Computed values

compound, symmetry, method, result
HgMg2S2Se, Cm, HSE06, hole mass (harmonic mean over directions) 0.381 m_e
tetragonal Cs1 Mg4 P4 Rb3, I4mm, r²SCAN, hole mass (harmonic mean over directions) 0.789 m_e; energy of mixing from CsMgP and RbMgP in the P4/nmm structure 3.748 meV/atom